HISS gives an In vacancy near the interface of HfO2 on In-terminated InAs(001) (1.0 Å into the InAs from interface 2, the lower cation-terminated (001) face of InAs against HfO2, at a site bonded to 2 As + 2 O) (remark: one site in one model; shallow levels aren't counted; the defect moves or rebonds away from this site) an equilibrium trap charge state with the Fermi level at E_v of InAs of 3 e and a most stable defect charge when the Fermi energy is at the bottom of the InAs conduction band of 1 e.